{"formula": "VRuBi", "sg": "P4/nmm", "xc": "r2SCAN+rVV10", "EFG tensor eigenvalue Vzz for V [×10²¹ V/m²]": 0.27, "ηQ(V)": 0.00, "abs(CQ) for V [MHz]": 0.333, "highest nuclear quadrupole resonance frequency of vanadium [MHz]": 0.071, "EFG tensor eigenvalue Vzz for Ru [×10²¹ V/m²]": -5.82, "ηQ(Ru)": 0.00}
{"formula": "potassium copper selenide KCuSe", "sg": "P63/mmc, #194", "xc": "r2SCAN meta-GGA", "EFG tensor eigenvalue Vzz for K [×10²¹ V/m²]": -1.64, "ηQ(K)": 0.00, "abs(CQ) for K [MHz]": 2.39, "highest nuclear quadrupole resonance frequency of potassium [MHz]": 1.20, "EFG tensor eigenvalue Vzz for Cu [×10²¹ V/m²]": 11.6, "ηQ(Cu)": 0.00}
{"formula": "Zr2CBi", "sg": "R-3m, #166", "xc": "r2SCAN meta-GGA", "EFG tensor eigenvalue Vzz for Zr [×10²¹ V/m²]": 3.42, "ηQ(Zr)": 0.00, "abs(CQ) for Zr [MHz]": 14.5, "highest nuclear quadrupole resonance frequency of zirconium [MHz]": 4.36, "EFG tensor eigenvalue Vzz for C [×10²¹ V/m²]": 0.17, "ηQ(C)": 0.00}
{"formula": "strontium aluminum oxide Sr2AlO4", "sg": "I4/mmm, #139", "xc": "r2SCAN meta-GGA", "EFG tensor eigenvalue Vzz for Sr [×10²¹ V/m²]": -2.01, "ηQ(Sr)": 0.00, "abs(CQ) for Sr [MHz]": 14.8, "highest nuclear quadrupole resonance frequency of strontium [MHz]": 2.47, "EFG tensor eigenvalue Vzz for Al [×10²¹ V/m²]": -0.39, "ηQ(Al)": 0.00}